Simulation summary

When the removal of one surface atom as RhF(g) on F adsorbed on clean Rh(100), coverage 20.9 nm⁻² (surface unit cell of 1.15 nm²) is calculated with r2SCAN+rVV10 (remark: not checked against measurements; a rebuilt layer, which a real surface needn't reach; an upper bound; its electronic state is in doubt; r2SCAN+rVV10's magnetism here may be an artefact), the E_removal (easiest site found, any ligands from the surface) is 5.58 eV.
When an O atom (bonded to 2 Ga and 1 Zn; 3.68 Å from the defect) at interstitial H (charge -1; as a hydroxyl; nearest metals Zn at 2.5 Å, Ga at 2.5 Å, Ga at 2.5 Å, Ga at 2.6 Å and Ga at 2.8 Å) in amorphous ternary oxide containing gallium and zinc in a mole ratio of 5 to 1 is calculated with LAK on r2SCAN geometries (remark: such values missed their lab check; a learned potential made the glass; metals trap two of the electrons; includes a lasting rearrangement of the glass), the oxygen-17 quadrupolar coupling C_Q is 6.01 MHz.
When a shorted capacitor of wurtzite Al0.67Sc0.33N (0001) between Ti-ended TiN(111) electrodes (8 cation planes thick, ordered alloy with zigzag chains of the rarer cation, rock-salt TiN strained to fit the film, abrupt single-domain model, with 1/3 H added for each outermost cation at its top interface, polarized away from the top interface) is calculated with LDA on r2SCAN+rVV10 geometries (remark: not checked against measurements; the electrode is strained by up to 5.6%), the top-interface n-type SBH change from its stoichiometric value is 0.03 eV.
We ran r2SCAN + T-matrix on a Se substitutional in cubic diamond (carbon) (charge state +2) (remark: not checked against measurements) and found that its lowest resonant phonon-scattering frequency, sharp or broad, from the scattering phase shifts is 9.1 THz.
When the reaction Ga(C2H5)3(g) → Ga(C2H5)2* + C2H5* (dissociative adsorption; Ga(C2H5)2 goes to the N atom and C2H5 to the Al atom) at two bonded surface atoms (bare Al and bare N) on adsorbate-free AlN(11-20) (1.07 nm² surface cell) is calculated with r2SCAN+rVV10, the d(Ga–N) of the new bond in the product is 1.89 Å and the d(C–Al) of the new bond in the product is 2.03 Å.
When a Br atom (bonded to Si, and to Ir of the surface; one of 3 alike) of intact adsorbed SiBr4 on Ir(111) with one fcc-bound O atom per four top-layer Ir atoms (2×2 periodicity) (θ = 0.98 nm⁻²) is calculated with r2SCAN ΔSCF on r2SCAN+rVV10 geometries (remark: not checked against measurements; at best metastable, as a reacted form is lower), the Br 3d5/2 BE shift (after adding the work function of the surface without adsorbates, reference: Br attached to Si in SiBr4 vapor) is -2.21 eV, the Br 3d5/2 BE shift, initial-state part (adsorbate-free surface WF added, reference: Br bonded to Si in gas-phase SiBr4) is 0.61 eV and the electronic relaxation part of the work-function-corrected bromine 3d5/2 XPS shift vs. Br attached to Si in SiBr4 vapour (Φ of the adsorbate-free surface added) is -2.82 eV.
When an O atom (bonded to 2 In and 2 Zn at 2.06 to 2.22 Å) in amorphous In-Zn oxide (In:Zn = 1:5) (defect-free, quenched sample 5) is calculated with LAK on r2SCAN geometries (remark: such values missed their lab check; a learned potential made the glass), the oxygen-17 quadrupolar coupling C_Q is 3.59 MHz.
When Ca on Sn's site in rutile SnO2 in P42/mnm (charge 0, spin 1, about C2v symmetry, nucleus: Sn with 6 O at 2.06 to 2.07 Å, 3.63 Å from the atom with the most spin, mean of 2 alike) is calculated with hybrid DFT (HSE06) (remark: the isotropic part lacks core polarization), the smallest-magnitude ¹¹⁹Sn A-tensor principal component is 5.44 MHz, the A(¹¹⁹Sn) principal value (middle in magnitude) is 6.10 MHz and the largest-magnitude ¹¹⁹Sn A-tensor principal component is 6.29 MHz.
When a F-on-O substitution adjacent to a Sn-on-Si substitution in quartz (silica) in #154 (charge state 0, C1 symmetry) is calculated with PBEsol at r2SCAN's lattice, the length of the defect's F-Si bond is 1.585 Å.
We ran transition-state theory with Eckart tunneling on ωB97M-V//ωB97X-D3(BJ) (ωB97X-V for some structures) on the reaction of WH(O)Cl3 with H2 to form WH2(O)Cl2 and HCl in the gas phase (remark: this method missed its lab check on rates) and found that its log10 of the high-pressure-limit rate constant (cm³ molecule⁻¹ s⁻¹) at 100 °C is -28.4, its log10 of the high-pressure-limit rate constant (cm³ molecule⁻¹ s⁻¹) at 200 °C is -25.0, its log10 of the high-pressure-limit rate constant (cm³ molecule⁻¹ s⁻¹) at 300 °C is -22.7 and its log10 of the high-pressure-limit rate constant (cm³ molecule⁻¹ s⁻¹) at 400 °C is -21.1.
When a germanium dangling bond with two Si back-bonds and one Ge back-bond near the SiO2/Si0.75Ge0.25(001) interface, Si0.75Ge0.25 relaxed (1.4 Å into the Si0.75Ge0.25 from interface 1, total charge +1, reaction: Ge-H + H on an anion → bare Ge + H2) is calculated with DFT (r2SCAN) (remark: one path at one site in one model; the same calculation in HSE06 missed its lab check), the saddle-point energy referenced to the lone neutral dangling bond, a free H2 molecule and a hole at the Si0.75Ge0.25 VBM is 0.62 eV and the final-state energy EFS measured from the separated neutral dangling bond, gas-phase H2 and hole at the top of the Si0.75Ge0.25 valence band is 0.29 eV.
We ran PBE0-D3(BJ)/SMD//B3LYP-D4 on the aqueous cleavage of the Si-Ge bond of Si(OH)-Ge at a corner of a ten-atom cage cut from silicon and capped with H, as on a (111) face, with Si elsewhere (a cluster model of SiGe) by HF2⁻ (3 additional explicit H₂O, etchant at 1 mol L⁻¹, associative reaction path) (remark: this method missed its lab check; the change with temperature is unreliable; rough, as its top isn't a saddle; ωB97M-V's barriers for Ge and SiGe are far above those from measured etch rates) and found that its log10(k_Eyring/s⁻¹) per bond at 80 °C with 1 mol/L etchant is 1.7.
When an In atom (bonded to 6 O; 2.74 Å from the defect) at interstitial H (charge +1; as a hydroxyl; nearest metals Ga at 2.4 Å, Ga at 2.5 Å, In at 2.6 Å, In at 2.6 Å and In at 2.7 Å) in amorphous In-Ga oxide (In:Ga = 1:1) is calculated with DFT (r2SCAN) (remark: not checked against measurements; a learned potential made the glass; without the cell's charged background, about 0.2 eV higher per unit of positive charge; with the core hole its sign may differ), the initial-state In 1s core-level shift (CLS) from the mean In binding energy in the defect-free film is 0.47 eV and the defect-induced initial-state shift in the In 1s binding energy of the same atom is 0.16 eV.
When an O atom (bonded to 2 Ga and 1 Zn; 2.88 Å from the defect) at an O vacancy (charge 0; the missing O was bonded to 3 Ga and 1 Zn; nearest metals Ga at 1.6 Å, Ga at 1.7 Å, Ga at 2.1 Å, Zn at 2.4 Å and Ga at 3.1 Å) in amorphous ternary oxide containing gallium and zinc in a mole ratio of 1 to 2 is calculated with DFT (r2SCAN) (remark: not checked against measurements; a learned potential made the glass; with the core hole its sign may differ), the initial-state O 1s core-level shift (CLS) from the mean O binding energy in the defect-free film is -0.06 eV and the defect-induced initial-state shift in the O 1s binding energy of the same atom is -0.22 eV.
When an unsupported 0.66-nm-thick nanosheet with (101) faces, made of Ru2Al3 in #139 (atomic layers: 11, termination: Al on both faces, as-cut spacing to next Al layer: 0.58 Å, temperature: 300 K, transport direction: [1-1-1]) is calculated with PBEsol + non-self-consistent spin-orbit coupling on rescaled r2SCAN geometries (remark: not checked against measurements), the width-normalised ballistic conductance for a chemical potential shift of -0.2 eV is 3.71 G₀/nm, the width-normalised ballistic conductance for a chemical potential shift of -0.1 eV is 3.48 G₀/nm, the width-normalised ballistic conductance for a chemical potential shift of +0.1 eV is 2.98 G₀/nm and the width-normalised ballistic conductance for a chemical potential shift of +0.2 eV is 2.66 G₀/nm.
We ran r2SCAN+rVV10 on a top Al atom (originally bonded to 6 F) carrying 1 OiPr (the surface has 1 F fewer) on (01-12) surface of α-AlF3 at its hexacoordinate site (surface unit cell of 1.92 nm²) and found that its Bader charge on Al is 2.65 e, its total ligand charge by Bader partitioning is -0.80 e, its outward movement of the Al atom is 0.02 Å, its bond length from the Al atom to its nearest bonded surface atom is 1.85 Å and its number of bonds still linking the Al atom to the surface is 4.